First-principles data

a-TiO2 with a surface OH coverage of 4.1 per nm², MoCl5 adsorbed on a full inhibitor layer of trimethoxy(propyl)silane (bound by Si(nPr)(OMe)3 + H* → SiC5H13O2* + CH4O; 2.0 per nm²), less one molecule per cell,, 1.46 nm² cell
functional: r2SCAN+rVV10
remark: one patch of a glass that a learned potential made
minimum Cl(molecule)–Ti(surface) distance: 2.40 Å
minimum Mo(molecule)–O(surface) distance: 1.88 Å
precursor Mo height above the top non-hydrogen atom of the undisturbed layer: 0.3 Å
Bader net charge of the adsorbate: -0.28 e

clean (100)-oriented TiN surface, MoCl5 adsorbed on a full inhibitor layer of 3-hexyne (bound by hexyne → C6H9* + ½ H2; 2.8 per nm²), less one molecule per cell,, 1.78 nm² cell
functional: r2SCAN+rVV10
minimum Cl(molecule)–Ti(surface) distance: 2.38 Å
precursor Mo height above the top non-hydrogen atom of the undisturbed layer: -2.4 Å
Bader net charge of the adsorbate: -1.52 e